trigonal Cu₂Ga₂TaSe₅ (space group P3̄m1) by r2SCAN+rVV10 => net moment 0.00 μB per atom
YPd3Bi3 (space group P4/nmm) by r2SCAN+rVV10 => net moment 0.00 μB per atom
Ca2CdO3 (space group I4/mmm) by an optimally tuned hybrid (PBE-based, with a spin-orbit correction) => computed excess of the least direct gap over the band gap, by the optimally tuned hybrid 0.59 eV
monoclinic BiO₂ (space group C2/c) by r2SCAN => density 9.31 g/cm³, energy above competing phases 1 meV/atom, cohesive energy 3.72 eV/atom
monoclinic Ba₂CuTaTe₅ (space group P2₁/c) by r2SCAN => net moment 0.00 μB per atom
monoclinic Fe₂Al₂Si₃ (space group Pc) by r2SCAN => density 4.44 g/cm³, energy above competing phases 114 meV/atom, cohesive energy 4.50 eV/atom, states at Fermi level 0.28 per eV per atom
triclinic HfNb₂O₅ (space group P1̄) by r2SCAN => density 6.56 g/cm³, energy above competing phases 49 meV/atom, cohesive energy 7.17 eV/atom
Ba3La2Sb4 (space group Pnma) by r2SCAN => density 5.21 g/cm³, energy above competing phases 114 meV/atom, cohesive energy 4.00 eV/atom
CaCuSnS2 (space group P4/nmm) by r2SCAN => density 4.45 g/cm³, cohesive energy 4.00 eV/atom, states at Fermi level 0.212 per eV per atom
Y12Fe2Ru3Pb (space group Immm), (001) surface by r2SCAN => work function 2.98 eV
triclinic K₃MgHf₂Ti₂Te₁₀ (space group P1̄), (1̄ 1 2) slab by r2SCAN => ionization potential 4.34 eV
monoclinic V₃(PO₄)₂ (space group C2/m) by r2SCAN => bulk modulus 161 GPa